Simulation summary

low-cristobalite SiO₂ (101) facet terminated by single silanols at 4.9/nm², N atom (in C6H19HfN4; bonded to 2 C and Hf; one of 2 alike) of the adsorbed product of the step O-Hf(NEtMe)3* + N2H4 → O-Hf(NEtMe)2(NHNH2)* + HNEtMe (earlier: Hf(NEtMe)4 binds at O-H and loses NEtMe as HNEtMe), adsorbed at an areal density of 0.61/nm² by r2SCAN ΔSCF on r2SCAN+rVV10 geometries (remark: its lab check passed, but had no case like this; the product may have lower forms) -> N 1s core-electron binding energy (CEBE) from the adsorbate-free substrate's vacuum level on a scale anchored to one measured line 403.02 eV
(0001)-oriented β-Si₃N₄ with surface concentrations of 6.0 × 10¹⁴ NH₂/cm² and 6.0 × 10¹⁴ NH/cm², surface N atom (bonded to 2 H and 2 Si; donating 2 H bonds to N; 1.4 Å below the adsorbate-free surface's top heavy atom) beside the adsorbed product of the step N-MoF5* + N2H4 → N-MoF4(NHNH2)* + HF (earlier: MoF6 binds at N-H and loses F as HF), adsorbed at an areal density of 0.67/nm² by PBEsol ΔSCF on r2SCAN+rVV10 geometries (remark: its lab check passed, but had no case like this; the product may have lower forms) -> N 1s core-electron binding energy (CEBE) from the adsorbate-free substrate's vacuum level on a scale anchored to one measured line 403.06 eV, XPS chemical shift of N 1s from the substrate component 2.51 eV